[one-shot HSE06 on r2SCAN+rVV10 orbitals and geometries] freestanding anatase (I41/amd) TiO2 (101) slab with 4 cation layers, 2×1 cell, with 4 H2O taken up on each face per 39 Å² cell (remark: not checked against measurements; these methods wrongly put other TiO2 phases below rutile): energy relative to the bulk rutile (P42/mnm) phase and free H2O at 0 K = -248.7 meV per cation, energy of the crystal that it was cut from relative to the bulk rutile (P42/mnm) phase = -90.5 meV per cation